With DFT-HSE06, we obtain for Bi_Si substitutional impurity at the PtSi(110)∥Si(111) interface (1.3×10¹⁴ cm⁻²) (remark: an idealized interface; the same calculation in r2SCAN failed its lab check) an electron SBH of 0.51 eV and a hole barrier height of 0.64 eV.
Calculations on the YC2–BP(110) interface with r2SCAN with HSE06 band edges (remark: this method failed its lab check) yield an n-type Schottky barrier of 1.43 eV and a p-type Schottky barrier of 0.51 eV.
Calculations on pyrite-type PtAs2(110) on top of cubic antiperovskite Ca3PN(110) with r2SCAN+rVV10 yield an interfacial work of separation of 1.29 J/m², a minimum distance across the interface d_min of 1.80 Å and an interface dipole barrier of 2.82 eV.
Calculations on the Mo(100)/WSe2 monolayer junction with r2SCAN+rVV10 yield an unrelaxed work of adhesion of 1.496 J/m², an interface distance d of 2.406 Å, a work function Φ of the contact of 3.918 eV and a ΔE_vac on adding the sheet of 0.185 eV.
With DFT-r2SCAN, we obtain for crystalline Ir3Al on top of a-HfSiO4, with 7 interfacial O atoms per nm² (remark: a learned potential made the glass) a metal work function after separation from the dielectric of 5.332 eV and an unrelaxed W_sep of 2.587 J/m².
Calculations on SiO2/Si(001) interface with Sb substituted for Si, modeled with a dimer (1.69×10¹⁴ cm⁻²) with DFT-r2SCAN (remark: a nearly equal site gives another shift; energies inside the oxide are probably several eV too high; an idealized interface; this method failed its lab check) yield an E(Si site, interior of Si) − E(main interface site) of 0.03 eV, an energy change on moving the solute from the main interface site to a substitutional site in the 6th Si atomic layer of 0.06 eV, an E(Si site, 3rd atomic layer of Si) − E(main interface site) of 0.05 eV, an E_rel (substitutional, Si atomic layer 2, main interface site = 0) of 0.00 eV, an energy of the substitutional solute in the first atomic layer on the Si side, relative to the primary interface site of 1.14 eV and an E_rel (Si site, SiO2 interior, main interface site = 0) of 5.38 eV.
With r2SCAN+rVV10 with HSE06 band edges, we obtain for the cubic Cu3TaS4(110)/zinc-blende BeTe(110) heterointerface a VBO (Cu3TaS4 relative to BeTe) of -0.71 eV and a CBO (Cu3TaS4 relative to BeTe) of -0.25 eV.
With r2SCAN+rVV10 with HSE06 band edges, we obtain for Zn(0001) on Mg-ended KMgF3(001) (cubic perovskite structure) an n-type Schottky barrier of 4.65 eV.
Calculations on PdGa5 on 4H-SiC(0001) with r2SCAN with HSE06 band edges (remark: this method failed its lab check) yield an n-type Schottky barrier of 1.46 eV and a p-type Schottky barrier of 1.68 eV.
With r2SCAN+rVV10, we obtain for Rh(001) on HfO2(001) (baddeleyite structure) (remark: this method failed a lab check: a work of adhesion's change between two substrates) an interfacial work of separation of 1.75 J/m², a min(W_sep, 2γ_metal) of 1.75 J/m² and a contact angle of 116 degrees.
With r2SCAN with HSE06 band edges, we obtain for the TiSi–Si(111) interface, with segregated Ag (remark: this method failed its lab check) an n-type Schottky barrier of 0.47 eV and a p-type Schottky barrier of 0.65 eV.
Calculations on oxygen interstitial at the NiGe(010)/Ge(001) interface (1.55×10¹⁴ cm⁻²) with DFT-r2SCAN (remark: another sort of site lies lower; an idealized interface; this method failed its lab check) yield an interstitial energy in the germanium interior with respect to the main interface site of 0.43 eV, an energy change on moving from the main interface site to an interstitial site in the interface of 0.00 eV, an impurity energy on the Ge sublattice in the first atomic plane of NiGe, referenced to the principal interfacial site of -0.30 eV, an energy of an interstitial in NiGe away from the interface, relative to the main interface site of 1.63 eV and an E_rel (Ni site, NiGe interior, main interface site = 0) of 1.05 eV.